crystal & symmetry & system & functional & result \\
\hline
MgYPt4 & F-43m & with the lattice vectors of MgYNi4 & HSEsol & density of states within about 0.2 eV of the Fermi level 0.308 states/eV per atom \\
Ti2Pt2Pd2InAl & P-4m2 & - & DFT-r2SCAN & density of states within about 0.2 eV of the Fermi level 0.717 states/eV per atom \\
VCu & P4/mmm & on the lattice of VPt & WC & density of states within about 0.2 eV of the Fermi level 1.380 states/eV per atom; mean Fermi velocity 3.086 10⁵ m/s \\
MgScCu3Ag & R3m & - & HSE12s & density of states within about 0.2 eV of the Fermi level 0.419 states/eV per atom \\